First-principles data

When thermal ALD of CoSi2 on Si-terminated CoSi2(111) from Co(iPr-amd)2, then SiCl4, then H2 (doses: 10 Pa for 2 s then 100 Pa for 10 s then 100 Pa for 10 s, with 5 s purges, iPr-amd: N,N'-diisopropylacetamidinate) is calculated with a mean-field microkinetic model on optB88-vdW//rev-vdW-DF2 (worse than guessing on published processes) (remark: this model missed its lab check; growth from the precursor alone may be false; the precursor already loosens a ligand as it lands; the model has no sink for the precursor's carbon, so any that stays limits growth; saturation is unsure, as dense layers rebuild the surface; no growth of CoSi2, with solid C favoured; that may be false, as this functional puts deposition too far uphill), the net Co deposition per ALD cycle at 200 °C is 0.00 atoms/nm² and the net Si deposition per ALD cycle at 200 °C is 0.00 atoms/nm². We ran a mean-field microkinetic model on r2SCAN+rVV10//rev-vdW-DF2 (worse than guessing on published processes) on thermal CoSi ALD with the precursor [Co(acac)3] pulsed before the co-reactant SiH2Cl2 on the mixed Co–Si termination of CoSi(100) (doses: 10 Pa for 2 s then 100 Pa for 10 s, with 5 s purges, acac: acetylacetonate) (remark: this model missed its lab check; the model has no sink for the precursor's carbon, so any that stays limits growth; some by-products' volatility is assumed; the slab's lower magnetic state isn't used; no growth of CoSi, with solid C favoured; that may be false, as this functional puts deposition too far uphill; not yet steady) and found that its net Co deposition per ALD cycle at 300 °C is 0.00 atoms/nm² and its net Si deposition per ALD cycle at 300 °C is 0.00 atoms/nm².